When Pd_4/SiO2(101) (α-cristobalite, 2.4 OSiMe3 nm⁻², 2.4 OH nm⁻²) (lowest total energy among the structures sampled, no cluster-surface reaction) is calculated with HSE06+D3(BJ)//r²SCAN+rVV10 (remark: the same calculation in r2SCAN+rVV10 missed its lab check; may include a change of the surface itself; an atom lies within the surface), the mean adsorption energy per atom relative to free atoms (positive = exothermic) is 1.89 eV.
We ran rev-vdW-DF2 on Sn_4 on monolayer h-BN (lowest total energy among the structures sampled, no cluster-surface reaction) (remark: the same calculation in r2SCAN+rVV10 missed its lab check; the program warned about an electronic state) and found that its mean adsorption energy per atom relative to free atoms (positive = exothermic) is 2.47 eV.